Computed values

With r2SCAN+rVV10, we obtain for Hf2N2Te (space group I4/mmm, #139) a net magnetic moment of 0.00 μB/atom.
With r2SCAN+rVV10, we obtain for AgBi2Cs4Rb (space group R-3m, #166) a net magnetic moment of 0.00 μB/atom.
Calculations on F4O2P2 (space group P21, #4) with r2SCAN+D4 yield a net magnetic moment of 0.00 μB/atom.
Calculations on Zr2NCl2 (space group P-3m1) with PBE yield a net magnetic moment of 0.00 μB/atom.
With r2SCAN, we obtain for GeO6Tc2 (space group P42/mnm, #136) a net magnetic moment of 0.00 μB/atom.
Calculations on Heusler PbPd2Y (space group Fm-3m, #225) with PBE yield a net magnetic moment of 0.00 μB/atom.
Calculations on Fe6GeIr (space group R-3m, #166) with r2SCAN yield a net magnetic moment of 2.11 μB/atom.
With r2SCAN, we obtain for CuNdS2 (space group P21/c, #14) (remark: 4f moments left out) a net magnetic moment of 0.00 μB/atom.
Calculations on BaBiF6 (space group P1, #1) with r2SCAN+rVV10 yield a net magnetic moment of 0.00 μB/atom.
With PBE, we obtain for Br2CaClCs (space group Imma, #74) a net magnetic moment of 0.00 μB/atom.
With r2SCAN, we obtain for AuInPb (space group F-43m, #216) a net magnetic moment of 0.00 μB/atom.
Calculations on rhombohedral ClOY with r2SCAN yield a net magnetic moment of 0.00 μB/atom.
Calculations on C4Cl8N2 (space group C2/m, #12) with r2SCAN+D4 yield a net magnetic moment of 0.00 μB/atom.
Calculations on Ba2Ce2Mg2N5 (space group P-3m1) with PBEsol yield a net magnetic moment of 0.00 μB/atom.
Calculations on Cs2O4Sr (space group I-42d, #122) with r2SCAN yield a net magnetic moment of 0.00 μB/atom.
With r2SCAN, we obtain for Sb2Ti3Zn (space group P-4m2, #115) a net magnetic moment of 0.00 μB/atom.
With r2SCAN+rVV10, we obtain for BiCaIO2 (space group Cmcm, #63) a net magnetic moment of 0.00 μB/atom.
Calculations on O2Tc (space group Pbcn, #60) with r2SCAN yield a net magnetic moment of 0.00 μB/atom.
With r2SCAN+rVV10, we obtain for Cs2VS3 (space group Cmcm) (remark: the magnetic order is undecided) a net magnetic moment of 0.17 μB/atom.
Calculations on Bi2CuRbSe3Te (space group Cmcm, #63) with r2SCAN+rVV10 yield a net magnetic moment of 0.00 μB/atom.
Calculations on O2PbSr (space group R-3m, #166) with HSE06 yield a net magnetic moment of 0.00 μB/atom.
Calculations on AuI6Nb (space group Cc, #9) with r2SCAN+rVV10 yield a net magnetic moment of 0.00 μB/atom.
With r2SCAN+U, we obtain for FeTi(BO3)2 (space group P-3) a net magnetic moment of 0.00 μB/atom.
Calculations on MgPd2Al2 (space group P-3m1) with r2SCAN yield a net magnetic moment of 0.00 μB/atom.
With r2SCAN+rVV10, we obtain for TiOF (space group Pmmn) (remark: the magnetic order is undecided) a net magnetic moment of 0.00 μB/atom.
With r2SCAN, we obtain for Ce3O8Zr (space group P4/mmm, #123) a net magnetic moment of 0.00 μB/atom.
Calculations on Ba2MoO6Ta (space group P4/mmm, #123) with r2SCAN yield a net magnetic moment of 0.00 μB/atom.
With r2SCAN+rVV10, we obtain for BiLiTe2 (space group P3m1, #156) a net magnetic moment of 0.00 μB/atom.
With r2SCAN, we obtain for CoLuPb (space group P-62m, #189) a net magnetic moment of 0.16 μB/atom.
Calculations on KOTl (space group C2/m, #12) with r2SCAN yield a net magnetic moment of 0.00 μB/atom.
Calculations on PbMn2V2O8(OH)2 (space group C2/m) with r2SCAN+rVV10 yield a net magnetic moment of 0.00 μB/atom.
Calculations on NOW (space group P21/c, #14) with r2SCAN yield a net magnetic moment of 0.00 μB/atom.